Simulation summary

PBE0-D3(BJ)//ωB97X-D3(BJ) run on gas-phase [Cu(iPr-amd)] + O ⟶ [Cu(CH3CH(CH3)NC(CH3)NC(CH3)CH3)] + OH, iPr-amd: N,N'-diisopropylacetamidinate (remark: the same calculation in ωB97M-V missed its lab check on transition metals' reaction enthalpies) finished: heat of reaction ΔH at 298 K = -106.3 kJ mol⁻¹
r²SCAN+rVV10 run on free-standing (101)-oriented anatase TiO2 film (I41/amd, 6 cation layers thick), Gd-doped on Ti sites in a 2×1 cell, 2 Gd and 1 O vacancy per 39 Å² cell, bare, dopants in the outermost cation layer (remark: this method missed its lab check) finished: segregation energy relative to the film center (negative if favorable) = -0.370 eV per Gd
rev-vdW-DF2 run on SiH3CH3 on Si-terminated TaSi2(10-12) with 3.9 preadsorbed N(CH3)2 per nm², slab area 1.53 × 10⁻¹⁴ cm² per cell (remark: an adsorbed state may be short-lived) finished: net atoms-in-molecules (AIM) charge of the adsorbate = 0.00 e, work function shift upon adsorption = -0.05 eV, ω_max of the adsorbate (harmonic) = 3026 1/cm
LAK on r²SCAN geometries run on amorphous In-Ga-Zn oxide (In:Ga:Zn = 1:3:2), O atom (bonded to 1 In, 2 Ga and 1 Zn; 3.41 Å from the defect) at interstitial H (charge +1; as a hydroxyl; nearest metals Ga at 2.4 Å, Zn at 2.6 Å, Ga at 2.7 Å, Ga at 2.9 Å and Zn at 3.0 Å) (remark: such values missed their lab check; a learned potential made the glass) finished: oxygen-17 quadrupolar coupling C_Q = 2.82 MHz
r²SCAN molecular dynamics run on rearranged form of amorphous HfO2 with F, then modified (added HF: 5.0 per nm²), recoil ejection of HF from the surface, recoil: 1.587 eV to whole HF, direction: outward normal, surface attachment: 1 F-Hf bond, depth of group's F below highest atom: 2.49 Å, cell: 1.19 nm², temperature: 0 K, one trajectory (remark: may be off, as the trajectory didn't conserve energy well; a learned potential made the glass) finished: HF height at 136.3 fs relative to its initial position = 3.52 Å, HF height at 166.3 fs relative to its initial position = 4.02 Å
r²SCAN on HSE06 geometries run on zinc-blende SiGe [F-43m], interstitial Co, an ordered alloy, charge +1, spin 1, about Td symmetry, nucleus: Si with 4 Ge at 2.40 to 2.44 Å and 1 Co at 2.45 Å, 2.45 Å from the atom with the most spin, mean of 4 alike (remark: the isotropic part lacks core polarization) finished: isotropic part of the ²⁹Si hyperfine tensor = -10.4 MHz, ²⁹Si anisotropic hyperfine parameter b (with A∥ = a + 2b) = 1.32 MHz
HSE06 on r²SCAN geometries run on amorphous In-Zn-O with In:Zn = 5:1, O atom (bonded to 3 In; 3.75 Å from the defect) at an O vacancy holding two H (charge +2; as one H on metal and a hydroxyl; the missing O was bonded to 3 In; nearest metals In at 1.9 Å, In at 2.2 Å, In at 2.7 Å, In at 3.1 Å and In at 3.3 Å) (remark: such values missed their lab check; a learned potential made the glass) finished: oxygen-17 quadrupolar coupling C_Q = 5.16 MHz
DFT-r2SCAN run on amorphous In-Zn-O with In:Zn = 2:1, O atom (bonded to 1 In and 2 Zn; to 2 In and 2 Zn without the defect; 3.39 Å from the defect) at an O vacancy holding two H (charge +2; as one H on metal and a hydroxyl; the missing O was bonded to 1 In and 2 Zn; nearest metals Zn at 1.7 Å, In at 2.1 Å, Zn at 2.5 Å, In at 3.4 Å and In at 3.5 Å) (remark: not checked against measurements; a learned potential made the glass; without the cell's charged background, about 0.2 eV higher per unit of positive charge; with the core hole its sign may differ) finished: initial-state contribution to the O 1s binding energy shift from the average over O atoms in the defect-free film = -0.26 eV, O 1s binding energy shift without final-state effects, relative to the same atom in the absence of the defect = -0.03 eV
harmonic transition-state theory on optB88-vdW//rev-vdW-DF2 run on the reaction CH3CH2I* → CH2CH2I* + H* on Mo(110) precovered with 8.9 Cl per nm², 1.12 nm² cell (remark: the same calculation in rev-vdW-DF2 missed its lab check on clean surfaces' barriers; the barrier may be too high, as the path starts above the reactants' lowest state; the layer rearranges into a higher form than its reference, and a lower one may exist) finished: log10 k_fwd (s⁻¹) at 200 °C = -6.8, log10 k_fwd (s⁻¹) at 300 °C = -3.6, log10 k_fwd (s⁻¹) at 400 °C = -1.3, log10 of the reactive sticking coefficient at 300 °C, neglecting site blocking by the layer = -16.4
DFT-r2SCAN run on amorphous 1:2:1 indium-gallium-zinc oxide, In atom (bonded to 5 O; 3.99 Å from the defect) at an O vacancy (charge 0; the missing O was bonded to 1 In, 1 Ga and 1 Zn; nearest metals Ga at 1.7 Å, In at 1.8 Å, Zn at 1.9 Å, Ga at 3.7 Å and In at 4.0 Å) (remark: such values missed their lab check, which had only other elements; a learned potential made the glass) finished: quadrupole coupling constant C_Q of ¹¹⁵In = -243 MHz, asymmetry parameter η of the electric field gradient tensor = 0.80
one-shot HSE06 on r²SCAN+rVV10 orbitals and geometries run on unsupported (111) nanosheet comprising 6 cationic layers of orthorhombic Pca21-Hf0.5Zr0.5O2, polar axis c, Hf and Zr in alternate planes, with 1 × (OH⁻ added on the positive face and H⁺ added on the negative face), doped with 1 Ge for Hf per 45 Å² cell, dopants in the outermost cation layer at the polarization's negative face (remark: the same calculation in r2SCAN+rVV10 missed its lab check; includes a lasting rearrangement of the host) finished: segregation energy of germanium relative to the middle of the film, negative if favourable = -0.653 eV per Ge
RPBE on r²SCAN geometries run on initially bare TiN(100), then modified (N replaced by 3 F: 2.8 per nm²), recoil ejection of F from the surface, kick along the outward normal to the F atom, which has 4 F-Ti bonds to the surface and lies 2.13 Å below the highest atom, 0.71 nm² cell at 0 K (remark: not checked against measurements) finished: unrelaxed removal energy of neutral F (all atoms fixed) = 5.57 eV